Within HSE06 (relaxed in HSE06), hydrogen interstitial defect in a-In-Zn-O, In/Zn = 1/2 (remark: a learned potential made the glass; the activation energy is too high, to judge by measurements) is found to have a standard deviation over samples of the long-range migration barrier from the deepest site (charge +1) of 0.14 eV.